compound  case  method  remark  result
interstitial H in amorphous In-Sn-Zn-O with an In:Sn:Zn atomic ratio of 3:1:2  EF = E_CBM, μ = ½E(H₂)  DD-PBE0  a learned potential made the glass; not checked against measurements  standard deviation over sites of the formation energy (charge +1) 0.17 eV; standard deviation over sites of the formation energy (charge -1, counting only the hydride at -1) 0.24 eV
Cl_O defect in a-In-Ga-Zn-O with a cation ratio of In:Ga:Zn = 2:3:1  at EF = E_CBM, against ½Cl₂ and ½O₂  r2SCAN  a learned potential made the glass; not checked against measurements  standard deviation over sites of the formation energy (charge +1) 0.35 eV
one Cl atom replacing one O atom in amorphous In-Zn oxide (In:Zn atomic ratio 5:1)  at EF = E_CBM, against ½Cl₂ and ½O₂  HSE06  a learned potential made the glass; not checked against measurements; some sites trap no further electrons  standard deviation over sites of the formation energy (charge +1) 0.34 eV
oxygen interstitial (O_i) in amorphous In-Zn oxide with In:Zn = 1:2  EF = E_CBM, μ = ½E(O₂)  DD-PBE0  a learned potential made the glass; not checked against measurements, and a related check on crystals missed  standard deviation over sites of the formation energy (charge -2) 0.38 eV
interstitial O in amorphous In-Zn oxide (In:Zn = 2:1)  Fermi level at the conduction band minimum, against ½O2  HSE06  a learned potential made the glass; not checked against measurements, and a related check on crystals missed  standard deviation over sites of the formation energy (charge -2) 0.28 eV
hydrogen interstitial (H_i) in amorphous In-Sn oxide with In:Sn = 5:1  EF = E_CBM, μ = ½E(H₂)  DD-PBE0  a learned potential made the glass; not checked against measurements  standard deviation over sites of the formation energy (charge +1) 0.22 eV; standard deviation over sites of the formation energy (charge -1, counting only the hydride at -1) 0.42 eV